Compound  Symmetry  Theory  Average volume per atom [Å³ per atom]
O6SnTiY2  P-6m2  r2SCAN+rVV10  13.6